DFT results

MoRhPt2 in I-4m2 | DFT (r2SCAN) | Re εr at 633 nm wavelength -5.1 | imaginary relative permittivity (2nk) at 633 nm 63
Sr2Pd3PtSn4 in P-4m2 | DFT (r2SCAN) | electronic DOS at the Fermi energy 0.44 per eV per atom
C24H26N2O18 in P-1 | r2SCAN+rVV10 shifted to the HSE06 gap | refractive index at 589 nm for light polarized at 32° to a 1.56 | index of refraction at 589 nm for light polarized 50° from the c-axis 1.82 | index of refraction at 589 nm for light polarized 41° from the c-axis 1.88
RaBi2O4 in C2/m | r2SCAN+rVV10 | bismuth 6s occupation number per atom 1.6 | Bi 6s-band center vs. VBM (occupied states) -8.15 eV | bismuth 6p occupation number per atom 1.6 | Bi 6p-band center vs. VBM (occupied states) -2.79 eV | oxygen 2p occupation number per atom 5.1 | O 2p-band center vs. VBM (occupied states) -1.73 eV
Rb2KCrH6 in Fm-3m | r2SCAN shifted to the HSE06 gap | E_onset (direct absorption, α = 10/μm) 6.16 eV | coefficient of direct absorption for 589 nm light 0.00 per μm | η_max of an ideal 0.5 μm thick solar cell (direct transitions only) 0.0 %
BiInSnBr6 in P-31c | r2SCAN+rVV10 | average Bader volume per Bi atom 22.2 Å3 | average Bader volume per In atom 30.9 Å3 | average Bader volume per Sn atom 23.7 Å3 | average Bader volume per Br atom 41.1 Å3
BaCaLaBiO6 in P-1 | DFT (r2SCAN) | Ba-site Vzz 7.35 ×10²¹ V/m² | η of the EFG at Ba 0.38 | modulus of the barium nuclear quadrupole coupling e²Qq/h 42.0 MHz | highest ν_NQR(Ba) 21.5 MHz | Ca-site Vzz -4.48 ×10²¹ V/m² | η of the EFG at Ca 0.08
Rb3TlMn2Br9 in P-3m1 | r2SCAN+U+rVV10 | volume 32.5 Å³/atom
Fe4OF7 in P21 | r2SCAN+U shifted to the HSE06 gap | index of refraction at 589 nm for light polarized 35° from the c-axis 1.68 | b-axis refractive index at 589 nm 1.73 | refractive index at 589 nm for light polarized at 26° to a 1.89
Fe3Ni in P2/m | DFT (r2SCAN) | bulk modulus 187 GPa
VFe2Ir5 in Fmm2 | DFT (r2SCAN) | average Bader volume per V atom 8.7 Å3 | average Bader volume per Fe atom 9.6 Å3 | average Bader volume per Ir atom 16.1 Å3
Sc4MgNi5 in P4/mmm | DFT (r2SCAN) | imaginary part of the interband dielectric function at 0.5 eV 46 | imaginary part of the interband dielectric function at 0.75 eV 26 | imaginary part of the interband dielectric function at 1 eV 14 | imaginary part of the interband dielectric function at 1.25 eV 12 | imaginary part of the interband dielectric function at 1.5 eV 9.9 | imaginary part of the interband dielectric function at 2 eV 7.6
L12 CoPt3 | DFT (r2SCAN) | bulk modulus 244 GPa
Ba2Pd3InGa4 in P-4m2 | DFT (r2SCAN) | absorption cross section per unit volume of a small sphere in water from 400 to 700 nm 27 μm²/μm³ | absorption cross section per unit volume of a small sphere in water from 700 to 1350 nm 5.4 μm²/μm³
Ag6AuGe in Amm2 | DFT (r2SCAN) | imaginary part of the interband dielectric function at 3 eV 5.2 | imaginary part of the interband dielectric function at 5 eV 4.7
RbSrTiCl6 in Cc | r2SCAN+U+rVV10 | saturation magnetisation μ_0M_s 0.049 T